C6H2F4O2 in P2_1/c by HSE06+D3 → min. C–1NN distance 1.339 Å, longest C–neighbour distance in the first coordination sphere 1.386 Å
α-CF4 in C2/c by HSE06+D3 → min. C–1NN distance 1.325 Å, longest C–neighbour distance in the first coordination sphere 1.326 Å
Si2CO6 in C2 by DFT-PBEsol → min. C–1NN distance 1.388 Å, longest C–neighbour distance in the first coordination sphere 1.390 Å
SnGe4C in Cm by DFT-r2SCAN → min. C–1NN distance 1.993 Å, longest C–neighbour distance in the first coordination sphere 2.211 Å
C22H12S2 in P2_1 by r²SCAN+D3(BJ) → min. C–1NN distance 1.083 Å, longest C–neighbour distance in the first coordination sphere 1.439 Å
C22F14 in C2/m by HSE06+D3 → min. C–1NN distance 1.205 Å, longest C–neighbour distance in the first coordination sphere 1.406 Å
C2N2O6S2 in C2/c by r²SCAN+D3(BJ) → min. C–1NN distance 1.280 Å, longest C–neighbour distance in the first coordination sphere 1.297 Å
C13H10N4O5 in C2 by HSE06+D3 → min. C–1NN distance 1.079 Å, longest C–neighbour distance in the first coordination sphere 1.455 Å